Q: What does HSE06 give for a two-dimensional crystal of ordered GeBiIn0.5Ga0.5Se4 (remark: doubtful: it includes the strain energy of another functional's geometry)?
A: The ΔE_mix vs. isostructural 2D GeBiInSe4 and 2D GeBiGaSe4 is 5.243 meV per atom.